alpha-aluminium oxide (R-3c, no. 167), oxygen-site chlorine neighboring aluminum-site yttrium (Cl_O–Y_Al), charge 0, spin 1/2, about C1 symmetry, nucleus: O with 3 Al at 1.80 to 1.91 Å and 1 Y at 2.16 Å, 2.16 Å from the atom with the most spin
functional: PBEsol on HSE06 geometries
remark: this charge is never the stable one; the sign means little, as η is near 1
nuclear quadrupole coupling constant of ¹⁷O: -2.56 MHz

monoclinic zirconium oxide (P21/c, no. 14), zirconium-site niobium neighboring a vacant oxygen site (Nb_Zr–Va_O), charge 0, spin 1/2, on the O site with 4 Zr at a mean 2.21 Å, about C1 symmetry, nucleus: O with 1 Nb at 2.04 Å and 2 Zr at 2.07 to 2.14 Å, 2.04 Å from the atom with the most spin
functional: HSE06
remark: the sign means little, as η is near 1
nuclear quadrupole coupling constant of ¹⁷O: -1.49 MHz
asymmetry of the EFG tensor: 0.92

baddeleyite-type hafnium dioxide, hafnium-site barium neighboring interstitial copper (Ba_Hf–Cu_i), charge +1, spin 1, about C1 symmetry, nucleus: O with 1 O at 2.04 Å and 4 Hf at 2.14 to 2.75 Å, 4.88 Å from the atom with the most spin
functional: r²SCAN on HSE06 geometries
nuclear quadrupole coupling constant of ¹⁷O: -6.68 MHz
integrated spin magnetization in the atom's Voronoi volume: 0.493 electrons